DFT results

With DD-RSH-CAM, we obtain for the Pt interstitial in ordered In0.25Al0.75As (P-43m) (chemically ordered alloy) a r_min(Pt–As), charge state q = +1 of 2.34 angstrom, a r_min(Pt–Al), charge state q = 0 of 2.46 angstrom and a r_min(Pt–Al), charge state q = -1 of 2.43 angstrom.